{"compound": "GaAlAsSb", "space_group": "Cm", "method": "r2SCAN+D3(BJ)", "enthalpy of formation [eV per atom]": 0.03}
{"compound": "Cs2TaBr4I2", "space_group": "I4/mmm", "method": "r2SCAN+SOC", "enthalpy of formation [eV per atom]": -1.53}
{"compound": "ScBiO3", "space_group": "P-1", "method": "DFT-HSE06", "calculated largest eigenvalue gap in the neighborhood of the Fermi level [eV]": 3.273, "calculated electronic gap between occupied and empty levels [eV]": 3.273}
{"compound": "Cu1 Sb1 Ti1", "space_group": "I4/mmm", "method": "DFT-PBEsol", "single-crystal elastic constant C33 [GPa]": 213.7, "single-crystal elastic constant C44 [GPa]": 34.85, "Poisson's ratio (Hill)": 0.318, "longitudinal wave speed c_L in a polycrystal [km s⁻¹]": 4.973, "polycrystalline transverse sound velocity [km s⁻¹]": 2.570, "Debye temperature from elastic constants [K]": 334.4}